First-principles data

Formula	Space group	Case	Functional	Result	observed
rhombohedral Y2In3N5	R-3m, rhombohedral	-	MACE-MPA-0 (machine-learned potential)	formation energy per atom -0.5 eV/atom	-
CuSn2GeO4	Cm	-	DFT (LDA)	calculated band-gap energy 0.0 eV	-
trigonal InGaAl4N6	P3m1, trigonal	-	SevenNet-0 (machine-learned potential)	bulk modulus 185 GPa	-
orthorhombic K2TeOF4	Cmcm, orthorhombic	at 3 GPa	DFT-r2SCAN	conduction-band effective mass 2.10 m_0	-
CaSi	P63/mmc	-	TPSS	mean density of states in a window of roughly ±0.2 eV centred on EF 0.346 states/eV per atom; mean Fermi velocity ⟨vF⟩ 9.453 10⁵ m/s	-
orthorhombic WSnS4	Imma, orthorhombic	-1% biaxial strain in the (001) plane	DFT-PBEsol	unit-cell parameter a 6.584 Å; b 7.482 Å; c-axis lattice parameter 10.73 Å; density ρ 5.416 g cm⁻³; average distance from each atom to its closest neighbor 2.425 Å; minimum distance from S to its nearest neighbors 2.366 Å	-
hexagonal Cr2SbTe2	P63/mmc, hexagonal	-	DFT-HSE06	maximum spin magnetic moment on a single atom 3.324 Bohr magnetons	-
hexagonal diamond Si	P63/mmc, hexagonal	+1% biaxial strain in the (10-10) plane, other dimensions held	SCC-DFTB (tight binding)	conduction-band effective mass 0.09 m_0	unstrained Si (phase not stated): electron mass 0.19 m_e (lowest value of the anisotropic mass)